DFT results

According to PBE, Ir₃Cr (Pm-3m) has a maximum atomic magnetic moment μ_max of 1.72 μ_B, a saturation magnetisation μ_0M_s of 0.25 T, an abs((N_↑ − N_↓)/(N_↑ + N_↓)) at EF of 46 % and a ferromagnetic stabilization energy relative to the lowest competing magnetic order of 84 meV per magnetic atom.
At the r²SCAN level, SnRh₃CoFe (I4/mmm) shows a maximum atomic magnetic moment μ_max of 3.49 μ_B, a saturation magnetisation μ_0M_s of 1.01 T, an abs((N_↑ − N_↓)/(N_↑ + N_↓)) at EF of 53 % and a ferromagnetic stabilization energy relative to the lowest competing magnetic order of 6 meV per magnetic atom.
At the r²SCAN level, V₂MgO₅ (Cmcm) shows a maximum atomic magnetic moment μ_max of 0.69 μ_B, a saturation magnetisation μ_0M_s of 0.00 T and a ferromagnetic stabilization energy relative to the lowest competing magnetic order of -5 meV per magnetic atom.
According to r2SCAN+U+rVV10, CoTeO₃ (Pnma) has a maximum atomic magnetic moment μ_max of 2.61 μ_B, a saturation magnetisation μ_0M_s of 0.00 T and a ferromagnetic stabilization energy relative to the lowest competing magnetic order of -13 meV per magnetic atom.
According to r²SCAN, GdGaAl (P63/mmc) has a maximum atomic magnetic moment μ_max of 7.21 μ_B, a saturation magnetisation μ_0M_s of 0.00 T, an abs((N_↑ − N_↓)/(N_↑ + N_↓)) at EF of 0.0 % and a ferromagnetic stabilization energy relative to the lowest competing magnetic order of -11 meV per magnetic atom.
At the r²SCAN level, Ru₂Na₃O₆ (Cm) shows a maximum atomic magnetic moment μ_max of 1.23 μ_B, a saturation magnetisation μ_0M_s of 0.00 T, an abs((N_↑ − N_↓)/(N_↑ + N_↓)) at EF of 0.0 % and a ferromagnetic stabilization energy relative to the lowest competing magnetic order of -5.3 meV per magnetic atom.
According to r²SCAN, VMn (Cmmm) has a maximum atomic magnetic moment μ_max of 3.07 μ_B, a saturation magnetisation μ_0M_s of 0.00 T and an abs((N_↑ − N_↓)/(N_↑ + N_↓)) at EF of 0.0 %.
According to r2SCAN+U, Re₂NiMgO₆ (R3) has a maximum atomic magnetic moment μ_max of 1.65 μ_B and a saturation magnetisation μ_0M_s of 0.22 T.